First-principles data

zinc-blende CdTe in F-43m, Cr on Cd's site, net spin 3 μB at charge +1 and 4 μB at charge 0
functional: r2SCAN
mass-weighted displacement ΔQ between charge states +1 and 0: 5.52 amu^½ Å
maximum ionic displacement between the +1 and 0 charge states: 0.17 Å

amorphous SiO$_2$ with 4.1 Si-CH$_3$ groups/nm², C atom (in a molecule with no bond to the surface; bonded to 3 F and C; one of 2 alike) of intact adsorbed hexafluoroacetylacetone (enol), coverage 0.69 per nm²
functional: HSE06 ΔSCF on r2SCAN+rVV10 geometries
remark: not checked against measurements; one small patch, and a learned potential made the glass; at best metastable, as a reacted form is lower
C 1s core-level shift relative to C bonded to 3 F and C in gas-phase Hhfac, averaged over 2 such atoms: -1.33 eV

zinc-blende GaAs, selenium-vacancy pair (Se$_{\mathrm{As}}$–V$_{\mathrm{As}}$), net spin 0 μB at charge +2 and 1 μB at charge +1
functional: DD-r2SCAN + one-dimensional multiphonon theory with HSE06 coupling
remark: one charge is never the lowest (negative U); the pair isn't bound at some charges; the carrier changes its orbital on the way; one vibration describes it poorly; from an extrapolated curve; other routes probably dominate; such values missed their lab check badly, and real capture can be far faster
direct multiphonon electron capture cross-section at 300 K, charge state +2: 2.6e-15 cm²

organosilicate glass (SiCOH) with CH2 as a quarter of its bridges (modelled as Si32C16O48H32), reaction Si-O + H2S → Si-SH + H-O of one molecule with one Si-O bond, at one 1.62 Å bond picked as typical, with the attacked Si bonded to 3 O and 1 C, and the leaving O to 2 Si at an angle of 133° to the bond, in the product
functional: r2SCAN+rVV10
remark: the glass is a bond-switching model; the attacked bond doesn't fully break
Bader effective charge of the Si being attacked: 3.03 e
q$_{Bader}$(leaving O): -1.53 e
Bader charge on the S atom of the molecule: -0.61 e
transferred-H Bader charge: 0.67 e

CH$_3$O-precovered (3.9 nm⁻²), Si-terminated NbSi$_2$(10$\bar{1}$2) with adsorbed SiH$_3$N(CH$_3$)$_2$, 1.53 nm² cell
functional: optB88-vdW//rev-vdW-DF2
remark: the same calculation in rev-vdW-DF2 missed its lab check on clean surfaces; an adsorbed state may be short-lived
adsorption energy E$_{ads}$ (negative = bound): -1.20 eV

α-AlF$_3$(01$\bar{1}$2) with a single AlF$_3$ ad-unit, reaction Al(CH3COO)3* → Al(CH3COO)3(g) at the added Al atom (originally bonded to 5 F), 1.92 nm² cell
functional: ωB97M-V//r2SCAN+rVV10
remark: not checked against measurements; a state is an ion pair, not a neutral adsorbed molecule; a state may be metastable
etch product desorption energy: 4.25 eV

HfZrO$_4$ in Pc, scandium-hydrogen pair (Sc$_{\mathrm{Hf}}$–H$_{\mathrm{i}}$), an ordered alloy, in its lowest form at each charge
functional: DD-r2SCAN
remark: not checked against measurements
trace of the relaxation volume tensor for q = +1, E$_F$ at the VBM: 2.2 Å^3
relaxation volume of the defect with charge +1, electron chemical potential at the CBM: 4.3 Å^3

4H-SiC in P6$_3$mc, chlorine-scandium pair (Cl$_{\mathrm{C}}$–Sc$_{\mathrm{Si}}$), 4H polytype, charge -1, spin 1/2, on the hexagonal site of C and the quasi-cubic site of Si, about C1 symmetry, nucleus: Cl with 2 Si at 2.14 to 2.38 Å and 1 Sc at 2.33 Å, part of the defect, 2.38 Å from the atom with the most spin
functional: PBEsol on HSE06 geometries
³⁵Cl NQCC: -18.7 MHz
spin-up minus spin-down electron count in the atom's Voronoi cell: 0.028 electrons

o-HfO$_2$ in Pca2$_1$, nitrogen-vacancy pair (N$_{\mathrm{O}}$–V$_{\mathrm{O}}$), charge +3, at a 3-fold site of O, C1 symmetry
functional: r2SCAN
N–O bond length at the defect: 1.523 Å
total spin magnetic moment: 0 μB

gaseous PH2Et, name: ethylphosphine
functional: binary-encounter-Bethe (BEB) theory on Hartree-Fock orbitals with an ωB97M-V threshold
remark: this method missed its lab check
peak electron-impact total ionization cross section (TICS): 9.85 Å²

amorphous In-Ga-Zn-O (In:Ga:Zn = 10:1:1), In atom (bonded to 6 O at 2.06 to 2.46 Å), defect-free, quenched sample 7
functional: r2SCAN with semicore states
remark: such values missed their lab check, which had only other elements; a learned potential made the glass
¹¹⁵In quadrupole coupling C_Q (eQV_zz/h): -303 MHz

amorphous TiSi2O6, one Kr atom, at one cell's lowest site, centred 3.24 Å from the nearest atom of the undisturbed glass, closest contact Kr to O 3.35 Å
functional: r2SCAN+rVV10
remark: not checked against measurements; a learned potential made the glass; bonds of the glass change
solution energy (relative to the free gas, negative if bound): -0.33 eV
E$_{sol}$(with ZPE) − E$_{sol}$(without ZPE): 0.01 eV

clean Mo(110), surface Mo atom (bonded to 10 Mo, and to 2 C and O of the adsorbate; 0.2 Å above the adsorbate-free surface's top heavy atom) beside the adsorbed product of the step CCTBA → CO* + C11H10Co2O5* (CCTBA dissociates at its Co-C bond), coverage 0.89 per nm²
functional: r2SCAN on r2SCAN+rVV10 geometries
remark: the product may have lower forms
initial-state Bader charge of Mo (no core hole): 0.54 e
Mo Bader charge (core-hole state, incl. hole charge): 0.08 e

hexagonal InN, interstitial gold (Au$_{\mathrm{i}}$), with the pure elements as reservoirs
functional: rev-vdW-DF2 with HSE06 band edges
remark: an unsure finite-size correction; a lower state may be missing; not checked against measurements
formation energy with the Fermi level at midgap: 3.00 eV
preferred defect charge q with the electron chemical potential at mid-gap: 1 e

α-Al2O3 in R-3c, Sb on Al's site, charge +2
functional: PBEsol (partly with r2SCAN force constants) + T-matrix
remark: not checked against measurements; the defect's scattering is probably a little low; a charged defect's resonance can depend on the cell's size
lowest-lying phonon scattering resonance frequency, phase-shift derived, sharp or broad: 5.1 THz

second transition state for cleavage of the Si–O bond in the SiO$_2$ cluster model Si(OH)F$_2$-OSiH$_3$ by OH⁻ in water, 1 further explicit water, etchant at 1 mol/L, associative path; at this point: Si-O breaks and H transfer
functional: ωB97M-V/SMD//B3LYP-D4
WBI of the Si–O bond to the leaving group: 0.15
intrinsic atomic orbital (IAO) charge on the Si center: 2.01 e
net atomic charge of the leaving O from IAO population analysis: -1.08 e

single Pd atom adsorbed on Ti(0001)
functional: RPBE
remark: the same calculation in r2SCAN+rVV10 missed its lab check on metal adatoms
adsorption energy referenced to the isolated gas-phase atom (negative if bound): -4.232 eV

galena (PbS) in Fm$\bar{3}$m, tungsten incorporated on the lead sublattice (W$_{\mathrm{Pb}}$)
functional: DD-RSH-CAM
r$_{min}$(W–S), charge state q = +1: 2.53 Å
W dopant offset from the lattice site at q = +1: 0.03 Å

aqueous oxidation of the Si-Si bond of SiH(OH)-SiH2 in the ring SiH(OH)(SiH2)5 (a cluster model of amorphous silicon) by HO2⁻, 3 further explicit waters, etchant at 1 mol/L, multistep oxidation
functional: PBE0-D3(BJ)/SMD//B3LYP-D4
remark: this method missed its lab check
maximum Gibbs energy rise from the reactants or any minimum to a later transition state at 25 °C: 41.4 kJ/mol
log10 of the per-bond transition state theory rate in s⁻¹ at 25 °C in 1 M etchant: 5.5

freestanding (001)-oriented monoclinic ZrO$_2$ (P21/c) thin film with a thickness of 6 cation layers, 2×1 cell, bare, doped with 2 In for Zr and 1 O vacancy per 54 Å² cell, dopants in the middle layers
functional: r2SCAN+rVV10
remark: not checked against measurements; the doped film is only metastable
dopant-induced mean bond-vector change of cation layer 1 (counted from each surface and averaged over both faces): 0.14 Å
dopant-induced mean bond-vector change of cation layer 2 (counted from each surface and averaged over both faces): 0.18 Å
dopant-induced mean bond-vector change of cation layer 3 (counted from each surface and averaged over both faces): 0.32 Å

arsenic-doped diamond (Fd-3m, 0.781% of C sites substituted, 1.4×10²¹ cm⁻³), periodic array of neutral dopants, at the undoped r2SCAN lattice
functional: r2SCAN
remark: not checked against measurements
(E$_F$ − E$_{CBM}$)_SOC − (E$_F$ − E$_{CBM}$)_noSOC for the rigid-band pristine host with the same number of electrons: 0.000 eV

the reaction CHCHCCH(O)CH2CH2CC* + O* → CCHCCH(O)CH2CH2CC* + OH* on Ir(100)
functional: harmonic transition-state theory on rev-vdW-DF2
remark: this method missed its lab check on barriers
log10(k$_f$/s⁻¹) at 200 °C, per site at unit coverages: 5.5
log10(k$_f$/s⁻¹) at 300 °C, per site at unit coverages: 6.8
log10(k$_f$/s⁻¹) at 400 °C, per site at unit coverages: 7.8
log₁₀(k_−1/s⁻¹), reverse step, per site with θ = 1 for each reacting adsorbate, T = 300 °C: 9.2

InGaZnO$_4$ (space group R3m) with 6.25% Sc substitution on the Ga sublattice (7.7×10²⁰ cm⁻³), crystal with Ga and Zn in separate layers, periodic array of neutral dopants, at the undoped r2SCAN lattice, no spin-orbit coupling
functional: TASK on r2SCAN geometries
remark: not checked against measurements
centroid of the Sc d resonance in the conduction band with respect to the VBM: 5.99 eV
lower edge of the Sc d level in the conduction band relative to the VBM: 5.90 eV
maximum energy of the Sc d band within the conduction band (VBM = 0): 6.16 eV
occupancy of the Sc d level in the conduction band: 0.0 %
Sc contribution to the Sc d-derived level in the conduction band: 63 %

bixbyite In2O3 in Ia-3, W on In's site next to interstitial O, in its lowest form at each charge
functional: HSE06
remark: not checked against measurements
(3+/1+) transition level above the valence band: 1.11 eV